First-principles data

## Sn-alloyed polar Pca2₁ Hf₀.₅Zr₀.₅O₂ with Sn on 6.25% of cation sites, epitaxial constraint: polar phase (111), biaxial strain 0%, orientation of lowest energy for this phase, 1 SQS, Hf₁₅Zr₁₅Sn₂O₆₄
r2SCAN+rVV10 results
mean Bader net atomic charge on tin: 2.60 e
mean Bader net atomic charge on hafnium: 2.73 e
mean Bader net atomic charge on zirconium: 2.69 e
mean Bader net atomic charge on oxygen: -1.35 e

## antipolar Pbca phase of HfO₂ with 6.25% Sn substitution on the cation sublattice, epitaxial constraint: polar phase (001), biaxial strain 0%, orientation of lowest energy for this phase, 1 SQS, Hf₃₀Sn₂O₆₄
r2SCAN+rVV10 results
mean Bader net atomic charge on tin: 2.61 e
mean Bader net atomic charge on hafnium: 2.73 e
mean Bader net atomic charge on oxygen: -1.36 e